Formula  Space group  Theory  Remark  ΔHf [eV/atom]  experimental value
YScAl2O6  P-3m1, no. 164  MACE-MPA-0 (machine-learned potential)  -  -3.38  -
CoPtNi6  Pmm2, no. 25  DFT (LDA)  doubtful: it includes the strain energy of another functional's geometry  0.01  -
YSc4N5  Immm, no. 71  DFT-PBEsol  -  -2.01  -
FeV4TaO12  Cmmm, no. 65  DFT-PBE  not the ground state  -2.29  -
Ga2NP  P-3m1, no. 164  rev-vdW-DF2  -  0.26  -
AgSn3  Cmmm, no. 65  DFT-PBE  doubtful: it includes the strain energy of another functional's geometry  0.16  -
Pb2TiSnO6  P4mm, no. 99  DFT-PBE  doubtful: it includes the strain energy of another functional's geometry  -1.80  -
Mo2S2SeTe  Pm  PBE+D3(BJ)  -  -0.72  -
Pb2HfNbO6  Fm-3m, no. 225  SCAN  -  -2.45  -
YScInN3  Cmmm, no. 65  DFT-PBEsol  -  -1.42  -
Ca3SnS  Pm-3m, no. 221  AM05  -  -1.19  -
Ga4AlP5  R3m  DFT-PBEsol  -  -0.44  -
AgIn  R-3m, no. 166  r²SCAN+rVV10  -  0.01  -
cubic germanium telluride  -  MACE-MPA-0 (machine-learned potential)  -  -0.10  GeTe (R3m): formation enthalpy = -33.4 kJ/mol (298 K)
TiTa2C2Si  P-3m1, no. 164  DFT-PBE  doubtful: it includes the strain energy of another functional's geometry  -0.61  -
TaRuCoPt  P4mm, no. 99  MS2  doubtful: it includes the strain energy of another functional's geometry  -0.18  -